formula	symmetry	functional	formation energy per atom [eV per atom]	measured
Lu2Sc3Cu5Ge5	R3m	DFT (r2SCAN)	-0.68	-
orthorhombic MnNi2Rb2Se4	Fmmm	r²SCAN+rVV10	-0.78	-
Rb4RuO5	C2	hybrid DFT (HSE06)	-1.25	-
orthorhombic CrF4 (chromium tetrafluoride)	Fdd2	r²SCAN+rVV10	-2.63	CrF4 (phase not stated): formation enthalpy -1247 kJ/mol (298 K)